{"compound": "CaFe7O12", "space_group": "Im-3", "method": "GGA-PBEsol", "remark": "not the ground state", "density of states N(E) averaged over approximately E_F ± 0.4 eV [states/eV per atom]": 0.829, "spin polarization P close to the Fermi level [%]": -79.64, "maximum site-projected spin moment [μB]": 2.633}
{"compound": "PbO2 (plumbic oxide)", "space_group": "Pnma", "system": "uniaxial strain ε = +2% along [010]", "method": "GGA-PBEsol", "remark": "doubtful: the average over energy may be far from the value at the Fermi level itself, and can even change the other way", "density of states N(E) averaged over approximately E_F ± 0.4 eV [states/eV per atom]": 0.567}
{"compound": "Sc3Ag3VTe8", "space_group": "R-3m", "system": "at 6 GPa", "method": "N12", "density of states N(E) averaged over approximately E_F ± 0.4 eV [states/eV per atom]": 0.397, "spin polarization P close to the Fermi level [%]": 40.62, "maximum site-projected spin moment [μB]": 1.550}
{"compound": "NbCo2", "space_group": "P63/mmc", "system": "under biaxial strain of +1.6% in the (0001) plane", "method": "PBEsol+SOC", "density of states N(E) averaged over approximately E_F ± 0.4 eV [states/eV per atom]": 1.470, "maximum site-projected spin moment [μB]": 0.860, "largest orbital moment magnitude on any atom [μB]": 0.058}
{"compound": "Si3NbO8", "space_group": "Cmmm", "method": "r2SCAN meta-GGA", "remark": "doubtful: it relaxed to a cell whose proportions differ from the given one's by over 8%", "density of states N(E) averaged over approximately E_F ± 0.4 eV [states/eV per atom]": 0.118}
{"compound": "VMo4S4Se6", "space_group": "P3m1", "method": "rev-vdW-DF2", "density of states N(E) averaged over approximately E_F ± 0.4 eV [states/eV per atom]": 0.505, "spin polarization P close to the Fermi level [%]": 0.52, "maximum site-projected spin moment [μB]": 0.315}
{"compound": "NaCl-type lutetium monobismuthide", "method": "PBEsol+SOC", "density of states N(E) averaged over approximately E_F ± 0.4 eV [states/eV per atom]": 0.195}
{"compound": "CaIrIn", "space_group": "Pnma", "method": "r2SCAN+rVV10", "density of states N(E) averaged over approximately E_F ± 0.4 eV [states/eV per atom]": 0.439}
{"compound": "Na2AgBiS4", "space_group": "P2", "method": "GAM", "density of states N(E) averaged over approximately E_F ± 0.4 eV [states/eV per atom]": 0.420}
{"compound": "Ti4CoAu8Al3", "space_group": "P4/mmm", "system": "at 8 GPa", "method": "optB86b-vdW", "density of states N(E) averaged over approximately E_F ± 0.4 eV [states/eV per atom]": 0.834, "spin polarization P close to the Fermi level [%]": -18.78, "maximum site-projected spin moment [μB]": 1.492}
{"compound": "Pd7Ni2Sn2Sb", "space_group": "P-3m1", "system": "on the lattice of Cu7Ni2Sn2Sb", "method": "GGA-PBEsol", "density of states N(E) averaged over approximately E_F ± 0.4 eV [states/eV per atom]": 0.448}
{"compound": "Ir21B6Sn2", "space_group": "Fm-3m", "system": "P = 10 GPa", "method": "GGA-PBEsol", "density of states N(E) averaged over approximately E_F ± 0.4 eV [states/eV per atom]": 0.634}
{"compound": "Fe14CoNi", "space_group": "I4/mmm", "method": "SCAN+rVV10", "density of states N(E) averaged over approximately E_F ± 0.4 eV [states/eV per atom]": 0.568, "spin polarization P close to the Fermi level [%]": -30.48, "maximum site-projected spin moment [μB]": 2.669}
{"compound": "Ru4PtNi", "space_group": "Cm", "system": "Cm site ordering, fraction of unlike pairs = 38%", "method": "optPBE-vdW", "density of states N(E) averaged over approximately E_F ± 0.4 eV [states/eV per atom]": 1.216}
{"compound": "NbMoSe4", "space_group": "Pmma", "method": "r2SCAN meta-GGA", "density of states N(E) averaged over approximately E_F ± 0.4 eV [states/eV per atom]": 0.517}
{"compound": "Co2Ni3Cu2Al7", "space_group": "Amm2", "method": "MS1", "density of states N(E) averaged over approximately E_F ± 0.4 eV [states/eV per atom]": 0.359}
{"compound": "CoPt4Fe3", "space_group": "I4/mmm", "method": "PBEsol+SOC", "remark": "not the ground state; doubtful: the run may have ended in a false, metastable or unconverged electronic or spin state", "density of states N(E) averaged over approximately E_F ± 0.4 eV [states/eV per atom]": 1.151, "maximum site-projected spin moment [μB]": 2.936, "largest orbital moment magnitude on any atom [μB]": 0.078}
{"compound": "9R-barium ruthenium trioxide", "space_group": "R-3m", "method": "MS1", "density of states N(E) averaged over approximately E_F ± 0.4 eV [states/eV per atom]": 0.583}
{"compound": "W2MoReSe8", "space_group": "Imm2", "system": "+3% biaxial strain in the (010) plane", "method": "GFN1-xTB (tight binding)", "remark": "doubtful: it relaxed to a cell whose proportions differ from the given one's by over 8%", "density of states N(E) averaged over approximately E_F ± 0.4 eV [states/eV per atom]": 0.250, "energy relative to the unstrained structure [meV/atom]": 14.86, "avg. in-plane stress (+ = tension) [GPa]": 4.202}
{"compound": "La2RhIn8", "space_group": "P4/mmm", "method": "r2SCAN+rVV10", "density of states N(E) averaged over approximately E_F ± 0.4 eV [states/eV per atom]": 0.395}
{"compound": "Ta5Ni", "space_group": "P63/mmc", "method": "r2SCAN meta-GGA", "density of states N(E) averaged over approximately E_F ± 0.4 eV [states/eV per atom]": 0.846}
{"compound": "CoPd2NiGe8", "space_group": "C2", "method": "AM05", "density of states N(E) averaged over approximately E_F ± 0.4 eV [states/eV per atom]": 0.367}
{"compound": "LaB2C", "space_group": "R-3m", "method": "HSE06 hybrid DFT", "density of states N(E) averaged over approximately E_F ± 0.4 eV [states/eV per atom]": 0.224}
{"compound": "SrCaIr3Rh", "space_group": "R3m", "method": "r2SCAN meta-GGA", "density of states N(E) averaged over approximately E_F ± 0.4 eV [states/eV per atom]": 0.897}